{"compound": "Ta2YLaO8", "space_group": "C2", "system": "-1% biaxial strain in the (001) plane", "method": "DFT-r2SCAN", "d_max from Y to its first coordination shell [angstrom]": 2.480, "out-of-plane strain ε⊥ for the (001) orientation [%]": 0.880}
{"compound": "La2YMn4Sn4", "space_group": "Immm", "method": "DFT-r2SCAN", "remark": "not the ground state", "d_max from Y to its first coordination shell [angstrom]": 3.262}
{"compound": "La3Y2LuO9", "space_group": "P3m1", "system": "-0.75% biaxial strain in the (10-10) plane", "method": "DFT-r2SCAN", "remark": "doubtful: the result may have an error that comes from the set-up or the analysis", "d_max from Y to its first coordination shell [angstrom]": 2.605}